Calculated properties

Ru at the Σ9 (114)[1-10] symmetric tilt grain boundary in bcc W, one solute atom per 0.85 nm² | r2SCAN meta-GGA (remark: this method missed its lab check) | segregation energy from a substitutional site in bulk W (negative if bound) (most stable site): -1.51 eV